First-principles data

| Compound | Symmetry | Case | Theory | Remark | Result |
|---|---|---|---|---|---|
| cubic rhodium metal (Rh) | No. 225 | in hydrostatic tension | DFT (PBEsol) | - | hydrostatic stress σ<sub>h</sub> (tension positive) at 0.8% average linear strain 6.65 GPa; hydrostatic stress σ<sub>h</sub> (tension positive) at 2% average linear strain 15.1 GPa; hydrostatic stress σ<sub>h</sub> (tension positive) at 4% average linear strain 25.6 GPa; hydrostatic stress σ<sub>h</sub> (tension positive) at 6% average linear strain 32.8 GPa; hydrostatic stress σ<sub>h</sub> (tension positive) at 8% average linear strain 37.4 GPa |
| cubic titanium nitride (TiN) | No. 225 | in hydrostatic tension | RPBE | past the first instability in r2SCAN | hydrostatic stress σ<sub>h</sub> (tension positive) at 6% average linear strain 31.4 GPa; hydrostatic stress σ<sub>h</sub> (tension positive) at 8% average linear strain 36.7 GPa; hydrostatic stress σ<sub>h</sub> (tension positive) at 10% average linear strain 40.3 GPa; hydrostatic stress σ<sub>h</sub> (tension positive) at 12% average linear strain 42.5 GPa; hydrostatic stress σ<sub>h</sub> (tension positive) at 14% average linear strain 43.7 GPa; hydrostatic stress σ<sub>h</sub> (tension positive) at 16% average linear strain 44.1 GPa |
| Mo | Im-3m | in hydrostatic tension | RPBE | past the first instability in r2SCAN | hydrostatic stress σ<sub>h</sub> (tension positive) at 18% average linear strain 40.0 GPa; hydrostatic stress σ<sub>h</sub> (tension positive) at 20% average linear strain 39.0 GPa |
| cubic carbon (C) | No. 227 | in hydrostatic tension | RPBE | - | hydrostatic stress σ<sub>h</sub> (tension positive) at 0.8% average linear strain 9.59 GPa; hydrostatic stress σ<sub>h</sub> (tension positive) at 2% average linear strain 22.3 GPa; hydrostatic stress σ<sub>h</sub> (tension positive) at 4% average linear strain 39.4 GPa; hydrostatic stress σ<sub>h</sub> (tension positive) at 6% average linear strain 52.4 GPa; hydrostatic stress σ<sub>h</sub> (tension positive) at 8% average linear strain 62.0 GPa; hydrostatic stress σ<sub>h</sub> (tension positive) at 10% average linear strain 68.7 GPa |
| cubic germanium (Ge) | No. 227 | in hydrostatic tension | RPBE | - | hydrostatic stress σ<sub>h</sub> (tension positive) at 0.8% average linear strain 1.25 GPa; hydrostatic stress σ<sub>h</sub> (tension positive) at 2% average linear strain 2.78 GPa; hydrostatic stress σ<sub>h</sub> (tension positive) at 4% average linear strain 4.78 GPa; hydrostatic stress σ<sub>h</sub> (tension positive) at 6% average linear strain 6.18 GPa; hydrostatic stress σ<sub>h</sub> (tension positive) at 8% average linear strain 7.13 GPa; hydrostatic stress σ<sub>h</sub> (tension positive) at 10% average linear strain 7.73 GPa |
| cubic tungsten (W) | No. 229 | in hydrostatic tension | r2SCAN meta-GGA | past the first instability in r2SCAN | hydrostatic stress σ<sub>h</sub> (tension positive) at 12% average linear strain 52.6 GPa; hydrostatic stress σ<sub>h</sub> (tension positive) at 14% average linear strain 53.9 GPa; hydrostatic stress σ<sub>h</sub> (tension positive) at 16% average linear strain 54.1 GPa; hydrostatic stress σ<sub>h</sub> (tension positive) at 18% average linear strain 53.6 GPa; hydrostatic stress σ<sub>h</sub> (tension positive) at 20% average linear strain 52.4 GPa |